1. monoclinic Bi6 La2 Lu1 Y3 (space group C2/m, No. 12): HSE06 computed energy gap 0.00 eV
2. tetragonal Li1 Sc1 Se4 Zn2 (space group I-42m, No. 121): HSE06 mass density 4.209 g/cm³, mean nearest-neighbor separation 2.502 Å, lattice parameter a 5.780 Å, cell length c 11.78 Å, average of the 4 shortest interatomic distances from the Sc site 2.570 Å
3. cubic Ca3 O4 Sr1 (space group Pm-3m, No. 221): WC (remark: doubtful: it includes the strain energy of another functional's geometry) energy of mixing ΔE<sub>mix</sub> (reference states: SrO and CaO, both in space group Fm-3m) 41.37 meV per atom
4. YAlWO6 (space group P312): PET-OMAD-S+D3(BJ) (machine-learned potential) bulk elastic modulus 166 GPa
5. rhombohedral Si1 Sn9 (space group R3m, No. 160), (0001)-plane biaxial strain: +3%, cell clamped out of plane: PET-MAD-S 1.6 (machine-learned potential) strain energy per atom 17.88 meV per atom, direction-averaged in-plane stress σ<sub>ip</sub> (positive for tension) 2.644 GPa
6. cubic Ir1 Sc1 Sn1 (space group F-43m, No. 216): MACE-MPA-0 (machine-learned potential) lowest optical-branch frequency at the BZ center (negative for an imaginary mode) 121.1 cm^-1
7. InAl3P2As2 (space group R3m), +1% biaxial strain in the (0001) plane: r2SCAN lattice parameter a 4.060 Å, cell length c 39.18 Å, mass density 3.630 g/cm³, mean nearest-neighbor separation 2.421 Å, minimum first-shell distance around P 2.357 Å, maximum first-shell P–neighbour separation r<sub>max</sub> 2.520 Å
8. CsBaSbBr6 (space group P312): LDA (remark: doubtful: it relaxed to a cell whose proportions differ from the given one's by over 8%; without LO-TO splitting) highest-frequency Γ mode without LO–TO splitting 161 cm^-1